With rev-vdW-DF2, we obtain for Au5Sb (R32) a density of states within about 0.4 eV of the Fermi level of 0.288 states/eV per atom.